formula & system & method & TS bond length of the new Sn-Si bond [Å] & TS bond length of the new Sn-H bond [Å] & TS bond length of the scissile Si-H bond [Å] & imaginary wavenumber of the transition state (lower limit) [1/cm] \\
\hline
hydrogen-covered (110) surface of silicon & reaction SnCl2(g) + H* → SnHCl2* (insertion in a surface bond) at a surface Si atom, cell area 1.25 nm² & r2SCAN+rVV10 & 2.64 & 1.87 & 2.20 & 335 \\